Ba<sub>2</sub>LaPN<sub>4</sub> in P2<sub>1</sub>/m; r2SCAN; net magnetization: 0.00 Bohr magnetons per atom
Bi<sub>2</sub>Ti<sub>2</sub>O<sub>7</sub> in Cc; r2SCAN; net magnetization: 0.00 Bohr magnetons per atom
Re<sub>9</sub>Ir in Amm2; r2SCAN; reflectivity at 58.4 nm (TDDFT): 47.8 %; reflectivity at 30.4 nm (TDDFT): 0.33 %; absorption length at 58.4 nm (TDDFT): 4.0 nm; absorption length at 30.4 nm (TDDFT): 34.0 nm
GaHfMo3O8 in P63mc; r²SCAN+U; atomic volume: 12.3 Å³ per atom
V<sub>3</sub>GaB<sub>8</sub> in P6/mmm; r2SCAN; formation enthalpy: -0.46 eV/atom
PtAu<sub>3</sub>H<sub>2</sub> in Cmcm; r²SCAN+D4; shear modulus G: 13.4 GPa; E: 38.4 GPa
Pa2Fe3Co in P63/mmc; r2SCAN; width of the photon-energy range with indefinite permittivity: 0.00 eV; CIELAB chroma: 2; CIELAB L*: 82; CIE a*: 0.00; color coordinate b*: 2; smallest principal plasma frequency ħω_p: 2.87 eV
purple plague (AuAl<sub>2</sub>) in Fm-3m, (111) facet; r2SCAN; surface energy: 1.21 J m-2
vacancy-ordered double perovskite Cs2TeBr6 in Fm-3m, (110) surface; r²SCAN+rVV10; surface energy: 0.19 J m-2
Li<sub>3</sub>AuCdAlAs<sub>3</sub> in C222<sub>1</sub>; HSE06; atomic volume: 18.7 Å³ per atom
Rh<sub>2</sub>Si in Fm-3m; r2SCAN; atomic volume: 14.4 Å³ per atom
D03 Fe<sub>3</sub>Ni; r2SCAN; formation enthalpy: -0.04 eV/atom